DFT results

With MS1, we obtain for cubic tantalum monoboride (Fm-3m) a calculated electronic band gap of 0.00 eV. When TaB (Cmcm) is measured, the band gap is 0 eV (a metal, no gap).
Calculations on triclinic Pd2Cu13 (P-1) with r2SCAN yield a cell parameter a of 5.720 angstrom, a b-axis length of 5.769 angstrom, a c-axis length of 6.292 angstrom, a ρ of 9.622 g/cc, a nearest-neighbor distance averaged over all atoms of 2.514 angstrom and a minimum first-shell coordination distance d_min of Cu of 2.498 angstrom.
Calculations on trigonal GaBN2 (P3m1) (biaxial ε_∥ = -2%, (0001) plane) with DSH yield a calculated lowest direct bandgap of 5.049 eV.
With GW (G0W0@r²SCAN), we obtain for orthorhombic Nb2MoO8 (Cmm2) (-3.6% strain applied along the [010] axis) a calculated lowest direct bandgap of 3.308 eV.
With MACE-MPA-0 (machine-learned potential), we obtain for cubic Lu4P3Bi (Pm-3m) an atomic volume of 23.1 Å³/atom.
With HSE06+D3, we obtain for C11H24Cl6Ga2Te2 (P-1) a calculated electronic band gap of 5.08 eV.
With HSE06@PBE, we obtain for a sheet of PtO2 an EA of 4.72 eV.
With LDA, we obtain for monoclinic potassium tetrachloroplumbate(II) (C2/m) (biaxial ε_∥ = -1.6%, (001) plane) a calculated lowest direct bandgap of 3.341 eV.
With LDA, we obtain for trigonal PbBeZn2Te4 (P3m1) (remark: doubtful: the gap is so narrow that the bands may be inverted) an electron effective mass of 0.65 m₀.
Calculations on rhombohedral PbMoF6 (R-3m) with OFR2 (remark: doubtful: it includes the strain energy of another functional's geometry) yield a formation energy per atom of -2.38 eV atom⁻¹.
Calculations on orthorhombic Mg3Pt3Zn2 (Immm) with r2SCAN yield a formation energy per atom of -0.73 eV atom⁻¹.
With PBEsol, we obtain for trigonal Sn2Mg2SSe3 (P3m1) an atomic volume of 29.6 Å³/atom.